Calculated properties

PET-OMat-S (machine-learned potential) gives IrPt [P4/mmm] an alloy formation energy referenced to the Fm-3m phases of platinum and iridium of 99.92 meV per atom.
DFT (PBE) predicts that CuAu-ordered AlGaN<sub>2</sub> [P-4m2] has a density ρ of 4.616 g/cm^3, an average distance from each atom to its closest neighbor of 1.924 angstrom, a mean bond length at the Al site for 4-fold coordination of 1.909 angstrom and a mean bond length at the Ga site for 4-fold coordination of 1.969 angstrom.
DFT (PBE) predicts that an In<sub>Si</sub> center in β-silicon nitride (1/12 substitution) (remark: doubtful: the moment doesn't fit the electron count, so bands are partly filled on this k-mesh) has a cell spin magnetic moment of 0.671 Bohr magnetons and a maximum local spin moment of 0.126 Bohr magnetons.
DFT (PBEsol) predicts that AgCd [Pm-3m] has a lattice constant a of 3.313 angstrom. In the lab, AgCd (Pm-3m) shows a = 3.332 Å (β' (B2), stable below 210 °C).
r2SCAN+D3(BJ) predicts that a Sn<sub>As</sub> center (8-fold site) in CsCu<sub>4</sub>As<sub>3</sub> [P4/mmm] (1/12 substitution) has a density of states N(E) averaged over approximately E<sub>F</sub> ± 0.4 eV of 0.443 states/eV per atom.
DFT (PBEsol) gives the (100) TaVN<sub>2</sub> surface [Imm2] (8.5-Å-thick slab) a density of states N(E) averaged over approximately E<sub>F</sub> ± 0.2 eV of 0.664 states/eV per atom.
DFT (PBEsol) gives TaTi3O8 [Pmmm] an enthalpy of formation of -3.0 eV/atom.
DFT (PBE) predicts that the (100) surface of InGa2P2As [Imm2] (4.0 Å film) has a specific surface energy of 0.5 J m⁻².